compound; symmetry; system; theory; result
orthorhombic CuKO2; Cmcm, No. 63; (100) face, film thickness 11.2 Å; r²SCAN; ionization energy 3.91 eV
tetragonal NiMn3; I4/mmm, No. 139; (100) face, film thickness 3.5 Å; HSE06; largest spin moment on one atom 4.204 μB